{"compound": "PSb2TeY4", "space_group": "P2/m, No. 10", "method": "r2SCAN+rVV10", "mean Bader effective charge QB of Y [e]": 1.75, "mean Bader effective charge QB of Sb [e]": -1.77, "mean Bader effective charge QB of P [e]": -1.98, "mean Bader effective charge QB of Te [e]": -1.46}
{"compound": "Al4FeSc", "space_group": "Pmma, No. 51", "method": "r2SCAN", "mean Bader effective charge QB of Sc [e]": 1.47, "mean Bader effective charge QB of Fe [e]": -4.49, "mean Bader effective charge QB of Al [e]": 0.76}
{"compound": "TiMnPt6", "space_group": "P4/mmm", "method": "r2SCAN", "mean Bader effective charge QB of Ti [e]": 1.70, "mean Bader effective charge QB of Mn [e]": 1.11, "mean Bader effective charge QB of Pt [e]": -0.47}
{"compound": "TaNb3Ru2", "space_group": "Cmmm", "method": "r2SCAN", "mean Bader effective charge QB of Ta [e]": 0.02, "mean Bader effective charge QB of Nb [e]": 0.82, "mean Bader effective charge QB of Ru [e]": -1.24}
{"compound": "Ag2CdI2Br2", "space_group": "Pmn21", "method": "r2SCAN+rVV10", "mean Bader effective charge QB of Ag [e]": 0.40, "mean Bader effective charge QB of Cd [e]": 0.92, "mean Bader effective charge QB of I [e]": -0.35, "mean Bader effective charge QB of Br [e]": -0.51}
{"compound": "C18H15IO2S", "space_group": "P21", "method": "r2SCAN+rVV10", "mean Bader effective charge QB of C [e]": 0.07, "mean Bader effective charge QB of H [e]": 0.06, "mean Bader effective charge QB of O [e]": -1.20, "mean Bader effective charge QB of S [e]": 0.22, "mean Bader effective charge QB of I [e]": 0.11}
{"compound": "La4Sb2N", "space_group": "I4/mmm", "method": "r2SCAN+rVV10", "mean Bader effective charge QB of La [e]": 1.38, "mean Bader effective charge QB of Sb [e]": -1.86, "mean Bader effective charge QB of N [e]": -1.81}
{"compound": "CaNi8In3", "space_group": "R3m", "method": "r2SCAN", "mean Bader effective charge QB of Ca [e]": 1.26, "mean Bader effective charge QB of Ni [e]": -0.34, "mean Bader effective charge QB of In [e]": 0.47}